Calculated properties

tetragonal Sr₂CoO₂Cl₂ (I4/mmm)
functional: r²SCAN+U
Co quadrupolar coupling constant C_Q (absolute value): 86.0 MHz
max. NQR freq. (Co): 18.4 MHz
V_zz at the O nucleus: 5.31 ×10²¹ V/m²
(V_xx − V_yy)/V_zz at the O site: 0.10
O quadrupolar coupling constant C_Q (absolute value): 3.29 MHz
max. NQR freq. (O): 0.985 MHz

tetragonal La₅PdGa₄ (P4/mmm)
functional: r²SCAN
shear modulus: 22.7 GPa
Young modulus: 60.2 GPa
Poisson's ratio: 0.33
crystal density: 6.80 g/cm^3
bulk modulus (K): 58.5 GPa
elastic anisotropy (universal index): 0.42

delafossite AgScO₂ (R3̄m)
functional: r²SCAN
shortest Ag–O distance: 2.08 Å
shortest Sc–O distance: 2.11 Å

orthorhombic Sr₂PuO₄ (Pbam)
functional: r²SCAN
net magnetization: 0.00 Bohr magnetons per atom

Sc3BO6 (Cmc21)
functional: r²SCAN shifted to the HSE06 gap
n_a(589 nm): 2.02
real part of the refractive index for E ∥ b at 589 nm: 1.98
refractive index n in the crystallographic c direction at λ = 589 nm: 2.02

tetragonal Rb₂BaPt₂(CN)₈ (P4/mmm)
functional: r²SCAN
V_zz at the Rb nucleus: -2.07 ×10²¹ V/m²
(V_xx − V_yy)/V_zz at the Rb site: 0.01
Rb quadrupolar coupling constant C_Q (absolute value): 6.67 MHz
max. NQR freq. (Rb): 3.33 MHz
V_zz at the Ba nucleus: -3.55 ×10²¹ V/m²
(V_xx − V_yy)/V_zz at the Ba site: 0.00

triclinic C₂₆H₃₆N₂O₂ (P1̄)
functional: r²SCAN + SOC
spin splitting of the valence band: 0.00 meV
k-linear spin-splitting coefficient of the valence band: 0.00 eV Å
spin-splitting energy ΔE (CB): 0.00 meV
spin-splitting parameter α of the conduction band: 0.00 eV Å

Ra2CrNpO6 (Fm-3m)
functional: r²SCAN+U
magnetisation μ_0M: 0.079 T

LaY6Se8 (Fm-3m)
functional: r²SCAN+rVV10
absorptive part of the interband relative permittivity at 0.5 eV: 22
absorptive part of the interband relative permittivity at 0.75 eV: 7.6
absorptive part of the interband relative permittivity at 1 eV: 3.0
absorptive part of the interband relative permittivity at 1.25 eV: 1.7
absorptive part of the interband relative permittivity at 1.5 eV: 1.1
absorptive part of the interband relative permittivity at 2 eV: 1.4

tetragonal VSiAs (P4/nmm)
functional: r²SCAN
V_zz at the V nucleus: -4.19 ×10²¹ V/m²
(V_xx − V_yy)/V_zz at the V site: 0.00
V quadrupolar coupling constant C_Q (absolute value): 5.26 MHz
max. NQR freq. (V): 1.13 MHz
V_zz at the Si nucleus: -2.99 ×10²¹ V/m²
(V_xx − V_yy)/V_zz at the Si site: 0.00

orthorhombic CaGd₂O₄ (Cmcm)
functional: r²SCAN
cell volume per atom: 14.7 Å³ per atom

tetragonal CeTiGe (P4/nmm)
functional: r²SCAN
absorptive part of the interband relative permittivity at 3 eV: 12
absorptive part of the interband relative permittivity at 5 eV: 8.9

monoclinic LuVF₆ (C2/m)
functional: HSE
theoretical smallest valence-to-conduction band separation at the same k-point: 3.64 eV

tetragonal Mg₄AgAu₅ (P4/mmm)
functional: r²SCAN
DOS(E_F): 0.26 per eV per atom

tetragonal BaZrPt (P4/nmm)
functional: r²SCAN
formation energy: -0.75 eV atom⁻¹

tetragonal SrTi₂Pt₂ (I4/mmm)
functional: r²SCAN
formation energy: -0.84 eV atom⁻¹

La5Ru2Sn (I4/mcm)
functional: r²SCAN
per-atom electron population of the occupied La(5d) states: 2.1
mean energy of the filled lanthanum 5d states measured from the Fermi level: -1.89 eV
per-atom electron population of the occupied La(4f) states: 0.2
mean energy of the filled lanthanum 4f states measured from the Fermi level: -1.48 eV
per-atom electron population of the occupied Ru(4d) states: 7.4
mean energy of the filled ruthenium 4d states measured from the Fermi level: -1.96 eV

Ag3CoPd3O8 (C2/m)
functional: r²SCAN+U
per-atom electron population of the occupied Ag(4d) states: 9.8
mean energy of the filled silver 4d states measured from the Fermi level: -3.37 eV
per-atom electron population of the occupied Co(3d) states: 7.2
mean energy of the filled cobalt 3d states measured from the Fermi level: -3.09 eV
per-atom electron population of the occupied Pd(4d) states: 8.2
mean energy of the filled palladium 4d states measured from the Fermi level: -3.99 eV

monoclinic RbZnPO₄ (rubidium zinc phosphate) (P2₁)
functional: HSE
theoretical smallest valence-to-conduction band separation at the same k-point: 5.70 eV
theoretical band gap in the presence of spin-orbit coupling: 5.70 eV

monoclinic C₁₃H₁₃NO₃ (P2₁)
functional: r²SCAN+rVV10
formation energy relative to the convex hull: 236 meV per atom
cohesive energy per atom: 4.98 eV atom⁻¹
crystal density: 1.44 g/cm^3

rhombohedral RbLiPb₂Br₆ (R3)
functional: r²SCAN+rVV10
m_n* parallel to the (001) plane: 0.95 m0
electron effective mass along [001]: 0.60 m0

monoclinic CsRbSiO₃ (C2/m)
functional: r²SCAN
energy separation ΔE to the next valence band: 0.09 eV

LiSiBS4 (I-4)
functional: r²SCAN shifted to the HSE06 gap
zero-frequency electronic refractive index: 2.25
optical permittivity ε_opt: 5.05
589 nm refractive index: 2.32
long-wavelength refractive-index anisotropy: 0.026
birefringence at 589 nm: 0.025
V-number: 23

tetragonal RuSb₂O₆ (P4₂/mnm)
functional: r²SCAN
ρλ product along the least favorable axis: 81.5 ×10⁻¹⁶ Ω m²
spin polarisation of the current: 50 %

tetragonal NiRh₃In₄ (I4/mmm)
functional: r²SCAN
CIE L*: 73
CIELAB a*: 2
yellowness (b*): 5
CIELAB chroma C*: 5

Y4Ta2Ge3C3 (C2/c)
functional: r²SCAN
DOS at E_F with SOC: 0.32 per eV per atom

monoclinic K₂BiPuS₄ (P2/m)
functional: r²SCAN+rVV10
mean K Bader volume: 20.9 Å³
mean Bi Bader volume: 22.3 Å³
mean Pu Bader volume: 20.8 Å³
mean S Bader volume: 32.4 Å³

tetragonal WCrRh₆ (P4/mmm)
functional: r²SCAN
mean W Bader volume: 12.9 Å³
mean Cr Bader volume: 9.8 Å³
mean Rh Bader volume: 14.7 Å³

MnCu2Zn (Pmn21)
functional: r²SCAN
cell volume per atom: 12.8 Å³ per atom

PdPtZn2 (P4/mmm)
functional: r²SCAN
mean Pd Bader volume: 16.1 Å³
mean Pt Bader volume: 18.8 Å³
mean Zn Bader volume: 10.6 Å³

triclinic K₂AgClF₆ (P1̄)
functional: r²SCAN
energy separation ΔE to the next valence band: 0.06 eV

hexagonal Zr₂V₁₂P₇ (P6̄)
functional: r²SCAN
shortest V–P distance: 2.34 Å
shortest Zr–P distance: 2.74 Å